DFT results

crystal	symmetry	method	density of states within about 0.2 eV of the Fermi energy [states/eV per atom]
TiB	Pnma	GGA-PBE	0.499